Calculated properties

r2SCAN molecular dynamics run on clean monoclinic HfO2(-111) surface, one impact of a neutral 25 eV Ar atom, tilted 75° from normal incidence, impact parameter 1.67 Å relative to Hf 0.9 Å under the top and 1.94 Å relative to O 0.4 Å under the top, 0 K, depth referenced to the highest host atom (negative above) (remark: the total energy wasn't well conserved; one trajectory, not a mean) finished: slab kinetic energy at 170.4 fs = 0.96 eV, slab kinetic energy at 211 fs = 0.89 eV
r2SCAN molecular dynamics run on reconstructed clean β-Si3N4(0001), one impact of a neutral 25 eV Cl atom, 0° off-normal, 0 K slab, initial line of flight 1.78 Å from N (z = 0.8 Å) and 0.46 Å from Si (z = 1.9 Å), depth z positive into the slab from the outermost host atom (remark: one trajectory, not a mean) finished: slab kinetic energy at 40.2 fs = 10.46 eV, slab kinetic energy at 57.7 fs = 5.96 eV, slab kinetic energy at 140.1 fs = 6.60 eV, slab kinetic energy at 293.2 fs = 3.43 eV, slab kinetic energy at 461.6 fs = 1.63 eV, slab kinetic energy at 632.8 fs = 1.04 eV
r2SCAN molecular dynamics run on reconstructed amorphous SiO2 with F, one impact of a neutral 5 eV Cl atom, 0° off-normal, 0 K slab, initial line of flight 0.56 Å from F (z = 1.4 Å) and 0.92 Å from Si (z = 2.3 Å), depth z positive into the slab from the outermost host atom (remark: the total energy wasn't well conserved; one trajectory, not a mean; a learned potential made the glass) finished: slab kinetic energy at 1.3 fs = 0.00 eV, slab kinetic energy at 13.3 fs = 0.01 eV, slab kinetic energy at 25.5 fs = 0.04 eV, slab kinetic energy at 36.1 fs = 1.12 eV, slab kinetic energy at 44.8 fs = 2.85 eV, slab kinetic energy at 82.2 fs = 1.66 eV
r2SCAN molecular dynamics run on clean (0001) face of α-Al2O3, one impact of a neutral 25 eV Ar atom, incident along the normal, on a line that passes 0.74 Å from O 0.1 Å below the top and 1.36 Å from Al at the top, slab at 0 K, depths below the host's highest atom, negative above it (remark: the total energy wasn't well conserved; one trajectory, not a mean) finished: slab kinetic energy at 1.2 fs = 0.00 eV, slab kinetic energy at 7.1 fs = 0.00 eV, slab kinetic energy at 13 fs = 0.00 eV, slab kinetic energy at 18.9 fs = 0.17 eV, slab kinetic energy at 26.5 fs = 4.00 eV, slab kinetic energy at 43.7 fs = 8.99 eV
r2SCAN molecular dynamics run on WSe2 (monolayer), one impact of a neutral 5 eV H atom, θ = 0°, impact parameters 0.51 Å to the topmost Se and 1.48 Å to W 1.7 Å below the top, T = 0 K, depth z positive into the slab from the highest host atom, z < 0 above it (remark: one trajectory, not a mean) finished: slab kinetic energy at 11.4 fs = 0.13 eV, slab kinetic energy at 13.5 fs = 0.12 eV, slab kinetic energy at 17.6 fs = 0.11 eV, slab kinetic energy at 21.7 fs = 0.10 eV, slab kinetic energy at 25.8 fs = 0.08 eV, slab kinetic energy at 29.9 fs = 0.06 eV
r2SCAN molecular dynamics run on free-standing single-layer hexagonal BN, one impact of a neutral 5 eV Cl atom, perpendicular impact aimed 0.71 Å off a top B and 0.73 Å off a top N, slab held at 0 K, depths counted downward from the highest host atom, negative above it (remark: one trajectory, not a mean) finished: slab kinetic energy at 1.3 fs = 0.00 eV, slab kinetic energy at 13 fs = 0.01 eV, slab kinetic energy at 24.7 fs = 0.03 eV, slab kinetic energy at 40.2 fs = 1.33 eV, slab kinetic energy at 82.1 fs = 2.77 eV, slab kinetic energy at 124 fs = 2.42 eV
r2SCAN molecular dynamics run on (2×1)-reconstructed silicon (100) surface with one hydrogen atom bonded to each dimer atom, one impact of a neutral 25 eV H atom, normal-incidence trajectory, lateral offset 1.92 Å from Si (1.2 Å below top) and 0.14 Å from Si (2.5 Å below top), T = 0 K, depths from the top host atom (positive into the slab) (remark: the pseudopotentials make the closest collision's repulsion too low; one trajectory, not a mean) finished: slab kinetic energy at 59.2 fs = 1.30 eV, slab kinetic energy at 99.5 fs = 2.97 eV
r2SCAN molecular dynamics run on bare monoclinic ZrO2(-111), one impact of a neutral 25 eV Ar atom, incident along the normal, aimed at a point 0.1 Å from the highest Zr atom, on a line that passes 1.71 Å from O at the top and 0.10 Å from Zr 0.9 Å below the top, slab at 0 K, depths below the host's highest atom, negative above it (remark: one trajectory, not a mean) finished: slab kinetic energy at 1.2 fs = 0.00 eV, slab kinetic energy at 7.1 fs = 0.00 eV, slab kinetic energy at 13 fs = 0.00 eV, slab kinetic energy at 18.9 fs = 0.03 eV, slab kinetic energy at 24.9 fs = 0.43 eV, slab kinetic energy at 30.2 fs = 4.72 eV
r2SCAN molecular dynamics run on (0001) surface of 4H-SiC with every top-layer Si capped by a single H, one impact of a neutral 25 eV Ar atom, normal incidence, aimed 0.1 Å from the highest Si atom, on a line passing 0.10 Å from an H 1.5 Å above the top and 0.10 Å from an Si at the top, slab at 0 K, depths below the host's highest atom, negative above it (remark: one trajectory, not a mean) finished: slab kinetic energy at 1.2 fs = 0.00 eV, slab kinetic energy at 7.1 fs = 0.00 eV, slab kinetic energy at 13 fs = 0.04 eV, slab kinetic energy at 19 fs = 0.43 eV, slab kinetic energy at 22.4 fs = 2.23 eV, slab kinetic energy at 26.5 fs = 8.62 eV
r2SCAN molecular dynamics run on uncovered W(110) substrate, one impact of a neutral 50 eV Ar atom, incidence angle 30° to the normal, impact parameters 0.55 Å (W, at the top) and 0.63 Å (W, 2.1 Å below the top), 0 K, depth zero at the highest host atom, positive inward, negative outward (remark: one trajectory, not a mean) finished: slab kinetic energy at 0.8 fs = 0.00 eV, slab kinetic energy at 5 fs = 0.00 eV, slab kinetic energy at 9.2 fs = 0.00 eV, slab kinetic energy at 13.4 fs = 0.00 eV, slab kinetic energy at 17.6 fs = 0.01 eV, slab kinetic energy at 22.2 fs = 0.75 eV